Computed values

Crystal, Symmetry, Case, Method, Result
epsilon-GaTe, P-6m2, -, r2SCAN+rVV10, in-plane (ab) electron effective mass 0.27 mₑ; electron effective mass along [001] 1.4 mₑ
Pa1 Te6 Tl3 U2, C2/m, -, r2SCAN+rVV10, U 6d orbital occupancy per atom 2.3; U 5f orbital occupancy per atom 3.1; DOS-weighted average of E − E_F over occupied U 5f states -0.96 eV; Te 5s orbital occupancy per atom 1.6; DOS-weighted average of E − E_F over occupied Te 5s states -11.73 eV; Te 5p orbital occupancy per atom 4.3
Ac1 Cl6 Mg1 Rb1, P-31c, -, r2SCAN+rVV10, average Rb Bader charge 0.88 e; average Mg Bader charge 1.74 e; average Ac Bader charge 2.27 e; average Cl Bader charge -0.82 e
H1 Ir1 La1 Si1, P4/nmm, -, r2SCAN, avg. Bader vol. (La) 21.1 Å^3; avg. Bader vol. (Ir) 21.6 Å^3; avg. Bader vol. (Si) 15.8 Å^3; avg. Bader vol. (H) 9.0 Å^3
Cl3 Fe1 Rb1, C2/c, -, r2SCAN+U, m_h* along b 29 mₑ
Ni2 O5 Zn1, Pmmn, -, r2SCAN+U+rVV10, cell volume per atom 14 Å³/atom
Eu1 Pd1 Zn1, Pnma, -, r2SCAN, C11 90.5 GPa; C12 46.2 GPa; C13 49.7 GPa; C22 101 GPa; C23 73.7 GPa; C33 94.3 GPa
C8H6Br2HgN4, P2_1/c, -, r2SCAN+rVV10, E_above_hull 273 meV per atom; cohesive energy E_c 4.71 eV per atom; calculated density 3.20 g/cm3; spin-orbit-corrected formation energy per atom -0.012 eV per atom
Ga4 Ir1 Sc5, P4/mmm, -, r2SCAN, E_f -0.7 eV per atom
Ca2MgPd3Ge4, P-4m2, -, r2SCAN, "ε″ (interband, 0.5 eV) 78; ε″ (interband, 0.75 eV) 40; ε″ (interband, 1 eV) 27; ε″ (interband, 1.25 eV) 22; ε″ (interband, 1.5 eV) 17; ε″ (interband, 2 eV) 7.8"
TiMoB3, Cmcm, -, r2SCAN, shortest B–B distance 1.75 Å; first-neighbor distance r(Mo–B) 2.32 Å; first-neighbor distance r(Ti–B) 2.36 Å
Sr2CoSbO6, P21/c, 121Sb Mössbauer spectrum, r2SCAN, Sb IS vs. InSb 8.06 mm/s; quadrupolar coupling constant at the Sb nucleus -3.47 mm/s; zz component of the Sb electric-field-gradient tensor in its principal axis system 7.92 ×10²¹ V/m²; Sb quadrupolar asymmetry parameter η_Q 0.06
CsKThBr6, P-31c, -, r2SCAN+rVV10, m*_DOS (electrons) 29 mₑ; 300 K effective density of conduction-band states N_C 4e+21 cm⁻³; energy separation to the next conduction band 0.00 eV; hole effective mass 11 mₑ; valence band DOS mass 13 mₑ; valence band effective density of states N_v at room temperature 1.2e+21 cm⁻³
Ag3 F6 I2 Sb1, C2/m, -, r2SCAN, E_f -1.6 eV per atom
CaMnF4, P4/nbm, -, r2SCAN+U, average spin moment per Mn atom including induced moments 5 μ_B
Au2 Rh1 Sr8, C2/m, -, r2SCAN, E_f -0.4 eV per atom
Cs1 F13 Sb4, I-4, -, r2SCAN, hole effective mass in the ab plane 6.6 mₑ; c-axis hole effective mass 5.6 mₑ
K1 Np2 Pd1 S4, Cmcm, -, r2SCAN, abs(m_spin) on Pd (SOC) 0.15 μ_B; abs(m_spin) on Np (SOC) 3.23 μ_B; net μ_spin (SOC) 6.76 μB per formula unit
Ba1 Mg1 Mn1 Te3, Cmcm, -, r2SCAN, average spin moment per Mn atom including induced moments 4.91 μ_B
Mg1 Ta1 Zr1, Cmme, -, r2SCAN, cell volume per atom 21 Å³/atom
Pt2 Sb2 Sr1, P4/nmm, -, r2SCAN, Re(ε) at 633 nm -3.1; Im(ε) at 633 nm 12
Ba2TaAs3, Cmcm, -, HSE06, theoretical E_gap with SO coupling 0.00 eV
Ce1 Sc1 Se4 Tl2, P2/m, -, r2SCAN+rVV10, valence band effective density of states N_v at room temperature 1.1e+21 cm⁻³; separation of the two highest valence bands in the VBM spin channel 0.51 eV; energy offset to the valence-band maximum of the other spin channel 0.50 eV
I3 In1 Pb1, R-3, -, r2SCAN+rVV10, avg. Bader vol. (Pb) 27.0 Å^3; avg. Bader vol. (In) 32.1 Å^3; avg. Bader vol. (I) 52.7 Å^3